Crystal  Symmetry  System  Functional  Remark  Lowest optical-branch frequency at the BZ center (negative for an imaginary mode) [1/cm]
cubic Cu$_{2}$O  Pn$\bar{3}$m, #224  -3% axial strain in the [111] direction  rigid-ion Morse (force field)  -  -49.97
trigonal NbS$_{2}$  P$\bar{3}$m1, #164  ε$_{biax}$ = +2% in the (0001) plane  GFN1-xTB (tight binding)  -  121.6
LiCo6N4  P-6m2  -  MACE-MPA-0 (machine-learned potential)  doubtful: it relaxed to a cell whose proportions differ from the given one's by over 8%  -105.5
rhombohedral Cd$_{5}$Mg$_{3}$Se$_{2}$Te$_{6}$  R3m, #160  -  PET-OMat-S (machine-learned potential)  -  14.64